First-principles data

La$_2$NiIr$_4$Sn$_3$ in P$\bar{4}$m2 / r²SCAN / V$_{zz}$ at the La nucleus 3.69 ×10²¹ V/m² / η$_Q$(La) 0.06 / magnitude of C$_Q$(La) 18.4 MHz / highest La NQR frequency 3.94 MHz / V$_{zz}$ at the Ni nucleus -0.36 ×10²¹ V/m² / η$_Q$(Ni) 0.00
KHg(CN)$_2$Cl·H$_2$O in Pnma / r²SCAN+rVV10 / V$_{zz}$ at the K nucleus -1.66 ×10²¹ V/m² / η$_Q$(K) 0.48 / magnitude of C$_Q$(K) 2.43 MHz / highest K NQR frequency 1.26 MHz / V$_{zz}$ at the O nucleus -14.9 ×10²¹ V/m² / η$_Q$(O) 0.81
Ca$_2$Ir$_5$InSi$_2$ in P4/mbm / r²SCAN / V$_{zz}$ at the Ca nucleus -1.70 ×10²¹ V/m² / η$_Q$(Ca) 0.70 / magnitude of C$_Q$(Ca) 1.68 MHz / highest Ca NQR frequency 0.341 MHz / V$_{zz}$ at the In nucleus 6.54 ×10²¹ V/m² / η$_Q$(In) 0.00
Hf$_2$ZnN in Cmcm / r²SCAN / V$_{zz}$ at the Zn nucleus 4.79 ×10²¹ V/m² / η$_Q$(Zn) 0.29 / magnitude of C$_Q$(Zn) 14.1 MHz / highest Zn NQR frequency 4.17 MHz / V$_{zz}$ at the N nucleus -1.65 ×10²¹ V/m² / η$_Q$(N) 0.21
V$_4$C$_3$S in P6$_3$/mmc / r²SCAN / V$_{zz}$ at the S nucleus 2.76 ×10²¹ V/m² / η$_Q$(S) 0.07 / magnitude of C$_Q$(S) 4.63 MHz / highest S NQR frequency 2.32 MHz
CsK3Sb2O5 in Cm / r²SCAN / V$_{zz}$ at the Cs nucleus 13.4 ×10²¹ V/m² / η$_Q$(Cs) 0.25 / magnitude of C$_Q$(Cs) 1.11 MHz / highest Cs NQR frequency 0.236 MHz
Zr$_2$Ir$_3$Ge in R$\bar{3}$m / r²SCAN / V$_{zz}$ at the Zr nucleus 1.56 ×10²¹ V/m² / η$_Q$(Zr) 0.00 / magnitude of C$_Q$(Zr) 6.65 MHz / highest Zr NQR frequency 1.99 MHz / V$_{zz}$ at the Ge nucleus -4.61 ×10²¹ V/m² / η$_Q$(Ge) 0.00
BaGd2NiO5 in Immm / r²SCAN+U / V$_{zz}$ at the Ba nucleus -10.3 ×10²¹ V/m² / η$_Q$(Ba) 0.90 / magnitude of C$_Q$(Ba) 58.7 MHz / highest Ba NQR frequency 33.0 MHz / V$_{zz}$ at the Gd nucleus -13.8 ×10²¹ V/m² / η$_Q$(Gd) 0.48
Cu$_2$MgGeTe$_4$ in I$\bar{4}$2m / r²SCAN+rVV10 / V$_{zz}$ at the Cu nucleus -0.41 ×10²¹ V/m² / η$_Q$(Cu) 0.00 / magnitude of C$_Q$(Cu) 2.16 MHz / highest Cu NQR frequency 1.08 MHz / V$_{zz}$ at the Mg nucleus 0.35 ×10²¹ V/m² / η$_Q$(Mg) 0.00
Sn$_2$TeI$_2$ in R$\bar{3}$m / r²SCAN+rVV10 / V$_{zz}$ at the Sn nucleus 0.71 ×10²¹ V/m² / η$_Q$(Sn) 0.00 / V$_{zz}$ at the Te nucleus 1.64 ×10²¹ V/m² / η$_Q$(Te) 0.00 / V$_{zz}$ at the I nucleus 1.46 ×10²¹ V/m² / η$_Q$(I) 0.00
TlSrIn$_2$Br$_5$ in Cmc2$_1$ / r²SCAN+rVV10 / V$_{zz}$ at the Tl nucleus -9.55 ×10²¹ V/m² / η$_Q$(Tl) 0.77 / V$_{zz}$ at the Sr nucleus -1.03 ×10²¹ V/m² / η$_Q$(Sr) 1 / magnitude of C$_Q$(Sr) 7.60 MHz / highest Sr NQR frequency 1.16 MHz
SrLuIO$_6$ in P$\bar{3}$1c / r²SCAN / V$_{zz}$ at the O nucleus 14.0 ×10²¹ V/m² / η$_Q$(O) 0.10 / magnitude of C$_Q$(O) 8.64 MHz / highest O NQR frequency 2.59 MHz
lithium cadmium borate (LiCdBO$_3$) in P$\bar{1}$ / r²SCAN / V$_{zz}$ at the B nucleus 2.74 ×10²¹ V/m² / η$_Q$(B) 0.10 / magnitude of C$_Q$(B) 2.69 MHz / highest B NQR frequency 1.34 MHz
Ba$_3$Y$_2$O$_5$Br$_2$ in I4/mmm / r²SCAN / V$_{zz}$ at the Y nucleus 12.2 ×10²¹ V/m² / η$_Q$(Y) 0.00 / V$_{zz}$ at the Br nucleus 3.26 ×10²¹ V/m² / η$_Q$(Br) 0.00 / magnitude of C$_Q$(Br) 24.4 MHz / highest Br NQR frequency 12.2 MHz
Ca$_2$ScRh$_4$As$_3$ in P$\bar{4}$m2 / r²SCAN / V$_{zz}$ at the Ca nucleus 0.95 ×10²¹ V/m² / η$_Q$(Ca) 0.27 / magnitude of C$_Q$(Ca) 0.934 MHz / highest Ca NQR frequency 0.199 MHz / V$_{zz}$ at the Sc nucleus 1.55 ×10²¹ V/m² / η$_Q$(Sc) 0.00
CaMg$_{14}$NiO$_{16}$ in Pmmm / r²SCAN+U / V$_{zz}$ at the Ca nucleus -4.27 ×10²¹ V/m² / η$_Q$(Ca) 0.16 / magnitude of C$_Q$(Ca) 4.21 MHz / highest Ca NQR frequency 0.900 MHz / V$_{zz}$ at the Ni nucleus -6.27 ×10²¹ V/m² / η$_Q$(Ni) 0.09
VNi$_5$Ga$_4$ in P4/mmm / r²SCAN / V$_{zz}$ at the V nucleus 1.60 ×10²¹ V/m² / η$_Q$(V) 0.00 / magnitude of C$_Q$(V) 2.02 MHz / highest V NQR frequency 0.432 MHz
La$_2$PdPt$_3$Sb$_4$ in P$\bar{4}$m2 / r²SCAN / V$_{zz}$ at the La nucleus -0.82 ×10²¹ V/m² / η$_Q$(La) 0.95 / magnitude of C$_Q$(La) 4.10 MHz / highest La NQR frequency 0.794 MHz / V$_{zz}$ at the Pd nucleus -2.37 ×10²¹ V/m² / η$_Q$(Pd) 0.00
SrCo$_2$Si in R$\bar{3}$m / r²SCAN / V$_{zz}$ at the Sr nucleus -11.1 ×10²¹ V/m² / η$_Q$(Sr) 0.00 / magnitude of C$_Q$(Sr) 81.8 MHz / highest Sr NQR frequency 13.6 MHz / V$_{zz}$ at the Co nucleus 4.40 ×10²¹ V/m² / η$_Q$(Co) 0.00
Cs$_4$AuI$_2$Br in P2/m / r²SCAN+rVV10 / V$_{zz}$ at the Br nucleus -0.82 ×10²¹ V/m² / η$_Q$(Br) 0.03 / magnitude of C$_Q$(Br) 6.09 MHz / highest Br NQR frequency 3.05 MHz
Rb3CaHg2Br9 in P-3m1 / r²SCAN+rVV10 / V$_{zz}$ at the Ca nucleus 0.079 ×10²¹ V/m² / η$_Q$(Ca) 0.00 / magnitude of C$_Q$(Ca) 0.078 MHz / highest Ca NQR frequency 0.017 MHz
CaRhF$_6$ in C2/m / r²SCAN / V$_{zz}$ at the Ca nucleus -1.55 ×10²¹ V/m² / η$_Q$(Ca) 0.14 / magnitude of C$_Q$(Ca) 1.52 MHz / highest Ca NQR frequency 0.326 MHz / V$_{zz}$ at the Rh nucleus -26.6 ×10²¹ V/m² / η$_Q$(Rh) 0.01
silver periodate (AgIO$_4$) in I4$_1$/a / r²SCAN / V$_{zz}$ at the O nucleus 19.2 ×10²¹ V/m² / η$_Q$(O) 0.12 / magnitude of C$_Q$(O) 11.9 MHz / highest O NQR frequency 3.55 MHz
Cu2CdSnTe3Se in Cm / r²SCAN+rVV10 / V$_{zz}$ at the Sn nucleus 2.47 ×10²¹ V/m² / η$_Q$(Sn) 0.23 / V$_{zz}$ at the Se nucleus 22.0 ×10²¹ V/m² / η$_Q$(Se) 0.26
Sc6GeC2S3 in C2/m / r²SCAN / V$_{zz}$ at the Ge nucleus 9.79 ×10²¹ V/m² / η$_Q$(Ge) 0.48 / magnitude of C$_Q$(Ge) 46.4 MHz / highest Ge NQR frequency 7.58 MHz / V$_{zz}$ at the C nucleus -0.26 ×10²¹ V/m² / η$_Q$(C) 0.84
Pd$_5$Bi in C2/m / r²SCAN / V$_{zz}$ at the Bi nucleus 3.30 ×10²¹ V/m² / η$_Q$(Bi) 0.63 / magnitude of C$_Q$(Bi) 33.7 MHz / highest Bi NQR frequency 5.43 MHz
CrPd$_6$Te$_2$ in I4mm / r²SCAN / V$_{zz}$ at the Cr nucleus 0.41 ×10²¹ V/m² / η$_Q$(Cr) 0.11 / magnitude of C$_Q$(Cr) 1.48 MHz / highest Cr NQR frequency 0.741 MHz
Y$_4$Au$_2$Zn in R$\bar{3}$m / r²SCAN / V$_{zz}$ at the Zn nucleus 0.29 ×10²¹ V/m² / η$_Q$(Zn) 0.00 / magnitude of C$_Q$(Zn) 0.854 MHz / highest Zn NQR frequency 0.256 MHz
La$_3$Nb$_2$P$_2$N$_4$ in I4/mmm / r²SCAN / V$_{zz}$ at the Nb nucleus 18.5 ×10²¹ V/m² / η$_Q$(Nb) 0.00 / magnitude of C$_Q$(Nb) 143 MHz / highest Nb NQR frequency 23.8 MHz / V$_{zz}$ at the P nucleus -0.53 ×10²¹ V/m² / η$_Q$(P) 0.00
BaCaPd4Sn2 in P-6m2 / r²SCAN / V$_{zz}$ at the Ba nucleus -16.2 ×10²¹ V/m² / η$_Q$(Ba) 0.00 / magnitude of C$_Q$(Ba) 92.5 MHz / highest Ba NQR frequency 46.2 MHz / V$_{zz}$ at the Ca nucleus -2.56 ×10²¹ V/m² / η$_Q$(Ca) 0.00
Mg$_3$Ni$_2$CuIn$_3$ in P$\bar{6}$2m / r²SCAN / V$_{zz}$ at the In nucleus 4.16 ×10²¹ V/m² / η$_Q$(In) 0.82 / magnitude of C$_Q$(In) 77.7 MHz / highest In NQR frequency 12.2 MHz
MgNiSi$_2$O$_6$ in C2/c / r²SCAN+U / V$_{zz}$ at the Mg nucleus -2.60 ×10²¹ V/m² / η$_Q$(Mg) 0.11 / magnitude of C$_Q$(Mg) 12.5 MHz / highest Mg NQR frequency 3.75 MHz / V$_{zz}$ at the Ni nucleus -1.49 ×10²¹ V/m² / η$_Q$(Ni) 0.24